DFT results

An O atom (bonded to 1 In and 2 Ga at 1.83 to 2.14 Å) in InGaZnO₄ (amorphous, quench rate = 270 K/ps) (defect-free, quenched sample 5) was studied in HSE06 on r2SCAN geometries (remark: such values missed their lab check; a learned potential made the glass), where its ¹⁷O quadrupole coupling constant (C_Q) equals 6.74 MHz.